r2SCAN predicts that Al1 Li1 Si1 (P4/nmm) has a ΔE_f of -0.17 eV/atom.